Calculations on Mg<sub>2</sub>Zn<sub>3</sub>S<sub>2</sub>Se<sub>3</sub> in Imm2 with vdW-DF2 yield a hole mass (harmonic mean over directions) of 0.476 m_e.

With r²SCAN+D3(BJ), we obtain for GaS (gallium monosulfide) in R-3m (-1% biaxial strain parallel to (10-10)) a hole mass (harmonic mean over directions) of 0.436 m_e, an energy relative to the unstrained cell of 1.480 meV/atom and a mean in-plane stress, positive in tension of -0.950 GPa.

With DFT-PBEsol, we obtain for Mg<sub>2</sub>SiGeO<sub>6</sub> in P1 ([001] axis strained uniaxially by -0.75%) (remark: doubtful: it relaxed to a cell whose proportions differ from the given one's by over 8%) a hole mass (harmonic mean over directions) of 1.446 m_e, an energy relative to the unstrained cell of 0.118 meV/atom and a uniaxial stress, positive in tension of -0.679 GPa.

Calculations on SrIn2O4 in C2/m (on the lattice of SrBi2O4) with r²SCAN+D3(BJ) yield a hole mass (harmonic mean over directions) of 2.197 m_e.